Au4Al3Sn in Pmm2 was studied in r²SCAN, where its density of states at the Fermi level equals 0.27 per eV per atom.
Within r²SCAN, TiPt$_{3}$Cu$_{2}$ in Cmmm is found to have a density of states at the Fermi level of 0.38 per eV per atom.
Sc2TaGe2 in P4/mbm was studied in r²SCAN, where its density of states at the Fermi level equals 0.35 per eV per atom.
MgCo$_{6}$Ga$_{5}$ in Immm was studied in r²SCAN, where its density of states at the Fermi level equals 0.24 per eV per atom.
PdAu$_{3}$ in I4/mmm was studied in r²SCAN, where its density of states at the Fermi level equals 0.30 per eV per atom.
Within r²SCAN, ScNiCuGa in F$\bar{4}$3m is found to have a density of states at the Fermi level of 0.53 per eV per atom.
Within r²SCAN, Ba$_{2}$Ag$_{3}$ZnSn$_{4}$ in P$\bar{4}$m2 is found to have a density of states at the Fermi level of 0.40 per eV per atom.
Tm$_{3}$Ru in Pnma was studied in r²SCAN, where its density of states at the Fermi level equals 0.54 per eV per atom.
Within r²SCAN+rVV10, Y$_{8}$As$_{3}$PTe$_{3}$ in R$\bar{3}$m is found to have a density of states at the Fermi level of 0.45 per eV per atom.
HfNi2Zn in Fm-3m was studied in r²SCAN, where its density of states at the Fermi level equals 0.58 per eV per atom.
Within r²SCAN, LaYPd$_{2}$As$_{2}$ in P$\bar{3}$m1 is found to have a density of states at the Fermi level of 0.18 per eV per atom.
Sr$_{2}$Ir$_{4}$ZnSb$_{3}$ in P$\bar{4}$m2 was studied in r²SCAN, where its density of states at the Fermi level equals 0.57 per eV per atom.
Within r²SCAN, RaCuAmS$_{3}$ in Cmcm is found to have a density of states at the Fermi level of 0.44 per eV per atom.
Within r²SCAN, ZrCu2Al5 in I4/mmm is found to have a density of states at the Fermi level of 0.24 per eV per atom.
SrMgPt$_{2}$Ga$_{2}$ in P$\bar{3}$m1 was studied in r²SCAN, where its density of states at the Fermi level equals 0.38 per eV per atom.
Within r²SCAN, Zn$_{4}$Ga$_{4}$Al$_{3}$ in P$\bar{1}$ is found to have a density of states at the Fermi level of 0.32 per eV per atom.
Within r²SCAN, SrMgAu$_{2}$Ga in I$\bar{4}$m2 is found to have a density of states at the Fermi level of 0.50 per eV per atom.
Within r²SCAN+U, Sr$_{2}$La$_{3}$Co$_{4}$FeO$_{15}$ in R3m is found to have a density of states at the Fermi level of 0.079 per eV per atom.
Hf$_{4}$PdN$_{2}$ in Cmcm was studied in r²SCAN, where its density of states at the Fermi level equals 0.45 per eV per atom.
Within r²SCAN, Sc$_{5}$ZrNi$_{4}$ in P4/mmm is found to have a density of states at the Fermi level of 0.73 per eV per atom.
Within r²SCAN, Ba$_{8}$Ni$_{3}$Si$_{43}$ in R32 is found to have a density of states at the Fermi level of 0.21 per eV per atom.
Within r²SCAN, Ca$_{2}$AuZn$_{4}$Si$_{3}$ in P$\bar{4}$m2 is found to have a density of states at the Fermi level of 0.23 per eV per atom.
La$_{3}$Ni$_{3}$Al$_{2}$ in Pnma was studied in r²SCAN, where its density of states at the Fermi level equals 0.73 per eV per atom.
Within r²SCAN+rVV10, Y$_{8}$InSe$_{4}$ in I4/m is found to have a density of states at the Fermi level of 0.50 per eV per atom.
Within r²SCAN, Y$_{20}$Ge$_{12}$C in P2/m is found to have a density of states at the Fermi level of 0.49 per eV per atom.
TaVSi in P-62m was studied in r²SCAN, where its density of states at the Fermi level equals 0.24 per eV per atom.
Within r²SCAN, Sc$_{4}$PdAl in F$\bar{4}$3m is found to have a density of states at the Fermi level of 0.84 per eV per atom.
La$_{2}$Co$_{3}$NiAs$_{4}$ in P$\bar{4}$m2 was studied in r²SCAN, where its density of states at the Fermi level equals 0.44 per eV per atom.
Within r²SCAN, kravtsovite (PdAg$_{2}$S) is found to have a density of states at the Fermi level of 0.10 per eV per atom.
Within r²SCAN+U, Ba2CoIr3O12 in C2/m is found to have a density of states at the Fermi level of 0.45 per eV per atom.
Within r²SCAN, TiV2Ga3 in Cmmm is found to have a density of states at the Fermi level of 0.41 per eV per atom.
Within r²SCAN, NdMg$_{2}$Ag in Fm$\bar{3}$m is found to have a density of states at the Fermi level of 0.38 per eV per atom.